Task: estimate the DFT-HSE06 result for the (110) surface of LaTa2Fe3 (P4/mmm) (8.6 Å film).
Answer: density of states within about 0.2 eV of the Fermi energy 0.518 states/eV per atom, spin polarization around the Fermi energy -8.83 % and largest local spin magnetic moment μ_spin 2.783 Bohr magnetons